crystal	space group	theory	energy of mixing from Zn5Se2Te3 and Hg5Se2Te3 in the Imm2 structure [meV/atom]
ZnHg4Se2Te3	Cm	PBEsol	4.746